Computed values

compound & space group & system & expt. & theory & remark & result \\
\hline
Y-Ir-In compound Y$_4$IrIn & No. 216 & Ag at the Ir position, on 1 of 4 sublattice sites & - & MACE-MPA-0 (machine-learned potential) & - & substitution energy 1.70 eV \\
molybdenum dioxide & No. 160 & P at the O position (site 1 of 2), on 1 of 24 sublattice sites & - & r²SCAN+D3(BJ) & - & substitution energy 3.97 eV \\
rock salt tantalum carbide & - & Mg at the Ta position, on 1 of 16 sublattice sites & - & GGA-PBEsol & doubtful & density of states within about 0.4 eV of the Fermi level 0.322 states/eV per atom \\
CaZn$_2$GaSi (calcium zinc gallium silicide) & No. 119 & (1 0 0) facet, 4.0-Å-thick slab & - & r²SCAN & doubtful & density of states within about 0.2 eV of the Fermi level 0.388 states/eV per atom \\
Y$_6$As$_2$Sb$_3$Bi & No. 2 & neutral Bi-on-Sb antisite defect (site 1 of 2), 36-atom supercell & - & r²SCAN & - & mean outward shift of the defect site's first shell of neighbours 0.027 Å; largest shift of a host atom 0.030 Å \\
BeCdHgTe$_3$ (beryllium cadmium mercury telluride) & No. 8 & (0 1 0) facet, 4.3-Å-thick slab & - & PET-MAD-S 1.6 (machine-learned potential) & - & surface energy 0.21 J/m2 \\
Nb-Ir compound NbIr & No. 123 & Ti at the Nb position, on 1 of 16 sublattice sites & - & optB88-vdW & - & density of states within about 0.4 eV of the Fermi level 0.859 states/eV per atom \\
ordered Sn$_{0.25}$Si$_{0.75}$ & No. 156 & Ge at the Sn position (site 2 of 2), on 1 of 8 sublattice sites & - & HSE & - & density of states within about 0.4 eV of the Fermi level 0.034 states/eV per atom \\
TiSn3S6Te2 & P3m1 & Cl substituting for S (site 3 of 6), 1 in 24 & - & r²SCAN+D3(BJ)-ATM & doubtful & density of states within about 0.4 eV of the Fermi level 0.328 states/eV per atom \\
Ti$_5$RhSb$_2$ (titanium rhodium antimonide) & No. 140 & (1 0 1) facet, 9.2-Å-thick slab & - & r²SCAN & - & work function 3.79 eV \\
ordered Hf$_{0.2}$Ti$_{0.8}$N & No. 139 & (1 1 0) facet, 6.4-Å-thick slab & - & r²SCAN & - & mean distance to the nearest neighbour 2.063 Å; distance between the film's outermost nuclei 4.566 Å; shortest distance between two atoms 1.976 Å \\
Cr-Pd-Au compound CrPd$_3$Au$_2$ & No. 10 & Pt at the Pd position (next to 6 Au, 2 Cr and 4 Pd), on 1 of 12 sublattice sites & - & HISS & - & density of states within about 0.4 eV of the Fermi level 0.218 states/eV per atom; net spin moment of the cell 0.000 μB; largest spin moment on one atom 3.684 μB \\
UV2O6 & P-31m & - & - & PET-OMat-S (machine-learned potential) & - & volume 11.9 Å³/atom \\
ordered Ca$_2$AsCl$_{0.5}$I$_{0.5}$ & No. 12 & - & - & PET-OMat-S (machine-learned potential) & - & volume 29.3 Å³/atom \\
Sc$_6$Te$_5$BrS$_6$ & No. 12 & near configuration & - & r²SCAN+D3(BJ)-ATM & - & density of states within about 0.4 eV of the Fermi level 0.248 states/eV per atom \\
PtAu2Sn3 & R-3c & - & - & r²SCAN & - & lattice constant a 7.336 Å; lattice constant c 16.89 Å \\
La2PdSi3 & Fmmm & neutral La vacancy (next to 4 Pd and 8 Si), 24-atom cell, from the pure elements & - & GGA-PBEsol & - & formation energy 4.24 eV \\
Rb$_2$AgVSe$_4$ (rubidium silver vanadium selenide) & No. 70 & (1 0 0) facet, 7.4-Å-thick slab & - & GGA-PBEsol & - & work function 3.99 eV \\
Rb$_4$GaI$_5$ (rubidium gallium iodide) & No. 79 & - & - & GGA-PBEsol & doubtful & mean electron effective mass 0.61 m_e \\
Co$_2$BiO$_6$ (cobalt bismuth oxide) & No. 162 & - & - & DFT-LDA & - & net magnetic moment 0.17 μB/atom \\
ZrTi$_6$Sn$_2$Si$_2$ (zirconium titanium tin silicide) & No. 160 & - & - & DFT-LDA & doubtful: it includes the strain energy of another functional's geometry & energy of mixing from ZrTi6Sn4 and ZrTi6Si4 in the R-3m structure 46.70 meV/atom \\
post-perovskite calcium iridate & - & Se at the O position (4-fold site), on 1 of 18 sublattice sites & - & SevenNet-l3i5 (machine-learned potential) & - & substitution energy 4.61 eV \\
CsO$_4$Br & No. 141 & (0 0 1) facet, 14.8-Å-thick slab & - & GGA-PBEsol & - & theoretical smallest direct gap 3.413 eV \\
Ag-Cu compound Ag$_4$Cu$_5$ & No. 8 & Pd at the Cu position (site 2 of 5), on 1 of 20 sublattice sites & - & DFT-LDA & doubtful: it includes the strain energy of another functional's geometry & substitution energy -0.35 eV \\
Cd$_2$InSbO$_6$ & No. 146 & neutral Sb-on-Cd antisite defect (6-fold site), 30-atom supercell & - & r²SCAN & - & mean outward shift of the defect site's first shell of neighbours -0.055 Å; largest shift of a host atom 0.184 Å \\
ordered SnZnTe$_{1.25}$Se$_{0.75}$ & No. 35 & - & - & r²SCAN+rVV10 & doubtful: the k-mesh, or the interpolation on it, may be too coarse & reflectance at 589 nm 46.50 %; refractive index at 589 nm 3.487; extinction coefficient at 589 nm 2.437 \\
pentavanadium octasulfide & No. 12 & Sc at the vanadium position (site 1 of 3), on 1 of 10 sublattice sites & - & GGA-PBEsol & - & density of states within about 0.4 eV of the Fermi level 0.632 states/eV per atom; spin polarisation near the Fermi level 10.62 %; net spin moment of the cell 1.387 μB; largest spin moment on one atom 1.431 μB \\
Mg-Au-Ga compound Mg$_6$AuGa & - & slab model of the (100) surface, ~7 Å thick ({110} of the parent tetragonal lattice), outermost Mg replaced by Al & - & GGA-PBEsol & - & mean distance to the nearest neighbour 2.812 Å; height between the outermost atoms 5.335 Å; distance from a replaced site to the nearest atom of the rest of the film 2.728 Å \\
PdNiCu2 & R-3m & (10-10) surface, 6.7 Å film & - & HSE & doubtful: it includes the strain energy of another functional's geometry & surface energy 1.47 J/m2 \\
chalcopyrite copper gallium sulfide & No. 122 & Hf at the Cu position, on 1 of 8 sublattice sites & undoped CuGaS2 (chalcopyrite, I-42d): band gap 2.5 eV & DD-RSH-CAM & doubtful: the moment doesn't fit the electron count, so bands are partly filled on this k-mesh & theoretical widest gap near the Fermi level 1.872 eV; theoretical gap between filled and empty levels 0.000 eV; net spin moment of the cell 0.750 μB; largest spin moment on one atom 0.472 μB \\
D019 WIr$_3$ & No. 194 & Pd at the W position, on 1 of 6 sublattice sites & - & GGA-PBEsol & - & density of states within about 0.4 eV of the Fermi level 0.686 states/eV per atom \\
Y2BiSbO8 & Cmmm & neutral O vacancy (next to 1 Sb and 2 Y), 24-atom cell, from the pure elements & - & HSE & doubtful: it includes the strain energy of another functional's geometry & formation energy 2.63 eV \\